{"formula": "the second transition state in the aqueous cleavage of the Si-Ge bond of SiH(GeH3)F-GeH3 (a cluster model of SiGe) by F⁻", "case": "3 further explicit waters, etchant at 1 mol/L, associative path; at this point: Si-Ge breaks", "xc": "ωB97M-V/SMD//B3LYP-D4", "Si-Ge WBO (bond to leaving group)": 0.11, "IAO charge on the central Si atom [e]": 1.30, "IAO charge q(Ge) of the leaving atom [e]": -0.39}
{"formula": "TiTaN2", "sg": "I41/amd", "case": "Ni migration by the vacancy mechanism, an ordered alloy, on N's site, paired with a vacancy of N", "xc": "r²SCAN", "remark": "this method missed its lab check; diffusion in real samples may be far faster", "Q with thermal equilibrium vacancies (relative to N₂) [eV]": 4.39}
{"formula": "Cl-terminated Si(001)-(2×1) except at the reaction site", "case": "reaction SiH2(g) → SiH2* (addition to dangling bonds; the Si atom bridges the two sites) at the two atoms of one dimer (bare Si and bare Si), cell cross-section 2.36 nm² parallel to the surface", "xc": "HSE06-D3(BJ)//r2SCAN+rVV10 with a CCSD(T) cluster correction", "remark": "not checked against measurements; a structure isn't fully relaxed", "reaction energy from separated reactants to product [eV]": -3.64}
{"formula": "A15 Nb₃Ir", "case": "at the r2SCAN equilibrium geometry", "xc": "PBEsol", "mean Fermi velocity vF [×10⁵ m/s]": 4.19}
{"formula": "Ti-site-substituted SrTiO₃ in the perovskite structure (1 C per 4 f.u.)", "case": "stress-free, space group P1, pseudocubic axes a ≤ b ≤ c", "xc": "LDA", "remark": "the same calculation in r2SCAN+rVV10 missed its lab check; the cell is polar, so this may be a frozen ferroelectric's response; omits the quantum motion that keeps real SrTiO3 non-polar", "soft-mode frequency ωs in the a direction [1/cm]": 207, "wavenumber of the soft transverse optical phonon polarised along b [1/cm]": 74, "c-axis soft-mode frequency [1/cm]": 64, "soft-mode fraction of the ionic dielectric constant along a": 0.20, "Δε_soft/ε_ion along b": 0.22, "proportion of the ionic dielectric response along c arising from the soft phonon": 0.21}
{"formula": "4H-carborundum", "case": "O interstitial defect, 4H polytype, charge -1, spin 1/2, about Cs symmetry, nucleus: C with 4 Si at 1.82 to 1.88 Å, 1.88 Å from the atom with the most spin", "xc": "PBEsol on HSE06 geometries", "remark": "this charge is never the stable one; probably depends on the cell's size; rough, as it's sensitive to the k-mesh", "¹³C isotropic hyperfine parameter a_iso [MHz]": 17.0, "¹³C anisotropic hyperfine parameter b (A∥ = a + 2b) [MHz]": 1.54}
{"formula": "rutile-structured TiO₂ with 1 lanthanum substituted for titanium and 1 interstitially incorporated lithium per 8 formula units", "case": "minimum-energy configuration among those examined, symmetry P1, at zero applied stress", "xc": "r2SCAN+rVV10", "remark": "not checked against measurements; the rutile cell is partly reconstructed", "oxygen character of the valence-band-edge states": 0.97, "CBM Ti fraction": 0.94, "CBM O fraction": 0.05}
{"formula": "gaseous chlorodimethylaluminium (AlMe2Cl)", "case": "Cl atom (bonded to Al), isolated molecule", "xc": "r2SCAN on r2SCAN+rVV10 geometries", "atoms-in-molecules (AIM) charge on Cl in the ground state [e]": -0.83, "final-state Bader charge of Cl, including the core-hole charge [e]": 0.03}